First-principles data

LiNCO [R3m]; GW (G0W0 from PBE); computed direct band gap 7.909 eV
Sn4InMg3 [Pmmm]; PET-MAD-S 1.6 (machine-learned potential); average volume per atom 24.0 A^3/atom
Co4Pd3 [C2/m], no spin; PBEsol; a 10.87 Å; b 2.595 Å; lattice parameter c 6.310 Å; density ρ 10.94 g cm⁻³; avg. NN distance r_NN 2.422 Å
Zr2SrBaAs4O16 [C2/m], +2.4% shear strain between [010] and [001]; r2SCAN; strain energy 0.842 meV atom⁻¹; shearing stress 0.714 GPa
PdFeS2 [P-6m2]; r2SCAN; electronic DOS in a window of about ±0.2 eV centered on the Fermi energy 0.549 states/eV per atom; average electron speed at the Fermi level 3.862 10⁵ m/s; spin polarization P close to the Fermi level 29.50 %; largest local spin magnetic moment μ_spin 2.585 Bohr magnetons
C10H14O4Pt [P-1]; HSE12; computed VBM–CBM gap 4.02 eV
La2MnAlO6 [P4/mmm]; PBEsol (remark: doubtful); VRH shear modulus G 105.3 GPa; aggregate Young's modulus Y (VRH) 268.8 GPa; elastic stiffness c11 355.2 GPa; elastic stiffness c12 141.0 GPa; elastic stiffness c13 118.7 GPa; elastic stiffness c33 339.9 GPa
Cs2RuF6 [P-3m1]; SevenNet-l3i5 (machine-learned potential); average volume per atom 19.7 A^3/atom
ZrSn2HfSe8 [P3m1]; rev-vdW-DF2; E_f -0.84 eV atom⁻¹
CrPd2 [P21/m], -2.4% biaxial strain in the (001) plane; PBEsol; electronic DOS in a window of about ±0.4 eV centered on the Fermi energy 1.129 states/eV per atom; largest local spin magnetic moment μ_spin 2.710 Bohr magnetons; strain energy 12.90 meV atom⁻¹; average in-plane normal stress (+ tensile, − compressive) -6.346 GPa
FeScSi [Pnma]; OFR2 (remark: doubtful: it includes the strain energy of another functional's geometry); E_f -0.65 eV atom⁻¹
In5Fe [I4/mcm]; r2SCAN; bulk elastic modulus 50 GPa
MoZn2O4 [C2/c]; HSE06; average volume per atom 13.5 A^3/atom
Cu6Ni6Ag2Co [Fmm2]; PBEsol; a 3.622 Å; b 10.88 Å; lattice parameter c 17.68 Å; density ρ 9.613 g cm⁻³; avg. NN distance r_NN 2.459 Å; shortest Ag–neighbor distance in the first coordination shell 2.529 Å
ZnCa [P4/mmm]; SevenNet-l3i5 (machine-learned potential); energy per atom referenced to the Cmcm structure 14.31 meV atom⁻¹
Ni3Au2AgGe2 [Amm2]; PET-OMat-S (machine-learned potential); E_f 0.01 eV atom⁻¹
Al4Cu2Fe [R3m]; OFR2; electronic DOS in a window of about ±0.4 eV centered on the Fermi energy 0.406 states/eV per atom
ULa6O12 [R-3]; HSE06; computed VBM–CBM gap 3.72 eV
CBrN [I4mm]; SevenNet-0+D3(BJ) (machine-learned potential); lowest optical-branch frequency at the BZ center (negative for an imaginary mode) 90.81 1/cm
KCN [R3m], at 5 GPa; HSE06; electron effective mass 0.77 m0
PbPt10Ge [Pmmm], on the lattice of Pt10SnPb; LDA; electronic DOS in a window of about ±0.4 eV centered on the Fermi energy 0.874 states/eV per atom
Ni4MnY2P3 [P-4m2]; MACE-MPA-0 (machine-learned potential); lowest optical-branch frequency at the BZ center (negative for an imaginary mode) 101.0 1/cm
MgSn2Pb2S5 [R3m], at 6 GPa; PBEsol; computed VBM–CBM gap 0.00 eV
KSmO2 [R-3m]; MACE-MPA-0 (machine-learned potential); average volume per atom 17.7 A^3/atom